Calculated properties

We ran r2SCAN on a neutral Ti vacancy in Ti4GeSi3 (space group P21/m) (site 2e at 0.37 0.25 0.34, Ti-rich) and found that its E_f is 3.07 eV.

When a neutral Hg vacancy (VHg) in tetragonal ordered Hg0.5Cd0.25Zn0.25S (space group No. 121) (Hg-rich) is calculated with r2SCAN, the E_f is 2.49 eV.

When a neutral Zr vacancy (VZr) in L12 ZrIr3 (Zr-rich) is calculated with r2SCAN, the E_f is 6.46 eV.

When a neutral Ti vacancy (VTi) in rhombohedral barium titanium oxide (space group No. 160) (Ti-rich) is calculated with r2SCAN, the E_f is 13.52 eV.

We ran r2SCAN on a neutral Sb vacancy (VSb) in tetragonal HoCuSb2 (space group No. 129) (site 2b at 0.75 0.25 0.5, Sb-rich) and found that its E_f is 0.57 eV.

When a neutral Tb vacancy (VTb) in cubic terbium ruthenate (space group No. 227) (Tb-rich) is calculated with r2SCAN, the E_f is 9.23 eV.

We ran r2SCAN on a neutral Zn vacancy (VZn) in orthorhombic copper zinc silicon selenide (Zn-rich) and found that its E_f is 1.35 eV.

When a neutral O vacancy in BaSr3Ti4O12 (space group I4mm) (site 8c at 0.25 0.25 0.51, O-rich) is calculated with r2SCAN, the E_f is 5.12 eV.

We ran r2SCAN on a neutral Co vacancy in Co2Al9 (space group P21/c) (Co-rich) and found that its E_f is 2.52 eV.

When a neutral Co vacancy (VCo) in cubic Mn2CoAl (space group No. 216) (Co-rich) is calculated with r2SCAN, the E_f is 1.36 eV.

When a neutral N vacancy (VN) in Zr2InN MAX phase (N-rich) is calculated with r2SCAN, the E_f is 4.59 eV.

When a neutral Se vacancy (VSe) in orthorhombic BaB2Se6 (space group No. 64) (site 16g at 0.21 0.19 0.59, Se-rich) is calculated with r2SCAN, the E_f is 1.15 eV.

We ran r2SCAN on a neutral Ir vacancy (VIr) in D019 WIr3 (Ir-rich) and found that its E_f is 2.42 eV.

When a neutral Fe vacancy in HfFeSi (space group Pnma) (Fe-rich) is calculated with r2SCAN, the E_f is 2.04 eV.

We ran r2SCAN on a neutral Cu vacancy (VCu) in orthorhombic Cu2SiS3 (space group No. 36) (Cu-rich) and found that its E_f is 0.40 eV.

We ran r2SCAN on a neutral Zn vacancy (VZn) in CdSb-type zinc monoarsenide (Zn-rich) and found that its E_f is 1.08 eV.